Computed values

Task: estimate the r²SCAN result for TiP (titanium(III) phosphide) in P63/mmc.
Answer: formation energy from the elements -1.28 eV per atom
In the lab, TiP (hexagonal, P63/mmc) shows a formation enthalpy of -283 kJ/mol (298 K).

Q: What does LDA give for TiNi2Zr in Fm-3m?
A: The formation energy from the elements is -0.35 eV per atom.